First-principles data

compound; symmetry; functional; result
melilite-type Eu2P3N7; -; r²SCAN; "electrons per atom (filled shells, Eu 5d) 1.3; band centre from the Fermi level (filled shells, Eu 5d) -3.18 eV; electrons per atom (filled shells, Eu 4f) 6.3; band centre from the Fermi level (filled shells, Eu 4f) -1.17 eV; electrons per atom (filled shells, P 3p) 1.4; band centre from the Fermi level (filled shells, P 3p) -6.64 eV"
Mg5Ni4Cu; P4/mmm; r²SCAN; "electrons per atom (filled shells, Ni 3d) 9.1; band centre from the Fermi level (filled shells, Ni 3d) -1.63 eV; electrons per atom (filled shells, Cu 3d) 9.9; band centre from the Fermi level (filled shells, Cu 3d) -3.16 eV"
RbCu(SeO4)2; C2/m; r²SCAN; "electrons per atom (filled shells, O 2p) 4.8; band centre from the valence band top (filled shells, O 2p) -2.33 eV"
K3SbTe3; P213; r2SCAN+rVV10; "electrons per atom (filled shells, K 3p) 6.0; band centre from the valence band top (filled shells, K 3p) -13.46 eV; electrons per atom (filled shells, Sb 5s) 1.8; band centre from the valence band top (filled shells, Sb 5s) -8.63 eV; electrons per atom (filled shells, Sb 5p) 2.9; electrons per atom (filled shells, Te 5s) 1.8"
MnAsO2; P-1; r2SCAN+U; "electrons per atom (filled shells, O 2p) 5.0; band centre from the Fermi level (filled shells, O 2p) -5.18 eV"
CuGa3As2Se2; P-4m2; r²SCAN; "electrons per atom (filled shells, Cu 3d) 9.8; band centre from the valence band top (filled shells, Cu 3d) -1.81 eV; electrons per atom (filled shells, Ga 4s) 1.1; band centre from the valence band top (filled shells, Ga 4s) -7.60 eV; electrons per atom (filled shells, Ga 4p) 1.8; electrons per atom (filled shells, As 4s) 1.4"
Rb2Pa2NpSe6; C2/m; r2SCAN+rVV10; "electrons per atom (filled shells, Np 5f) 4.2; band centre from the valence band top (filled shells, Np 5f) -1.52 eV; electrons per atom (filled shells, Se 4p) 4.6; band centre from the valence band top (filled shells, Se 4p) -3.67 eV"
Ba3La2UAs6; C2/m; r2SCAN+rVV10; "electrons per atom (filled shells, U 5f) 2.7; band centre from the valence band top (filled shells, U 5f) -0.60 eV; electrons per atom (filled shells, As 4s) 1.6; band centre from the valence band top (filled shells, As 4s) -9.15 eV; electrons per atom (filled shells, As 4p) 4.1; band centre from the valence band top (filled shells, As 4p) -1.19 eV"
Sm9Sb5O5; P4/n; r²SCAN; "electrons per atom (filled shells, Sm 5d) 1.8; band centre from the Fermi level (filled shells, Sm 5d) -3.89 eV; electrons per atom (filled shells, Sb 5s) 1.5; band centre from the Fermi level (filled shells, Sb 5s) -9.70 eV; electrons per atom (filled shells, Sb 5p) 3.9; band centre from the Fermi level (filled shells, Sb 5p) -2.75 eV"
PbInF4; P-1; r²SCAN; "electrons per atom (filled shells, In 5p) 0.5; band centre from the valence band top (filled shells, In 5p) -4.67 eV; electrons per atom (filled shells, F 2p) 5.6; band centre from the valence band top (filled shells, F 2p) -4.04 eV"
PdGa6Al; C2/m; r²SCAN; "electrons per atom (filled shells, Pd 4d) 9.2; band centre from the Fermi level (filled shells, Pd 4d) -4.24 eV; electrons per atom (filled shells, Ga 4s) 1.1; band centre from the Fermi level (filled shells, Ga 4s) -6.29 eV; electrons per atom (filled shells, Ga 4p) 2.0; band centre from the Fermi level (filled shells, Ga 4p) -3.88 eV"
Rb3SbH2; P-1; r2SCAN+rVV10; "electrons per atom (filled shells, H 1s) 1.3; band centre from the valence band top (filled shells, H 1s) -2.92 eV"
ordered Hf0.5Ti0.5O2; P-1; r²SCAN; "electrons per atom (filled shells, Hf 5d) 1.6; band centre from the valence band top (filled shells, Hf 5d) -3.31 eV; electrons per atom (filled shells, Ti 3d) 1.9; band centre from the valence band top (filled shells, Ti 3d) -3.08 eV; electrons per atom (filled shells, O 2p) 4.9; band centre from the valence band top (filled shells, O 2p) -2.29 eV"
Ba4Ag3; R-3m; r²SCAN; "electrons per atom (filled shells, Ba 5p) 6.0; band centre from the Fermi level (filled shells, Ba 5p) -14.57 eV; electrons per atom (filled shells, Ag 4d) 9.9; band centre from the Fermi level (filled shells, Ag 4d) -4.93 eV"
Rb2CaSnBr6; P21/c; r2SCAN+rVV10; "electrons per atom (filled shells, Rb 4p) 6.0; band centre from the valence band top (filled shells, Rb 4p) -9.83 eV; electrons per atom (filled shells, Sn 5s) 2.0; band centre from the valence band top (filled shells, Sn 5s) -4.68 eV; electrons per atom (filled shells, Sn 5p) 1.4; electrons per atom (filled shells, Br 4p) 5.6"
C16H14ClNO; P21; r2SCAN+rVV10; "electrons per atom (filled shells, C 2p) 2.8; band centre from the valence band top (filled shells, C 2p) -4.62 eV; electrons per atom (filled shells, H 1s) 0.7; band centre from the valence band top (filled shells, H 1s) -5.43 eV; electrons per atom (filled shells, O 2p) 4.3; band centre from the valence band top (filled shells, O 2p) -3.77 eV"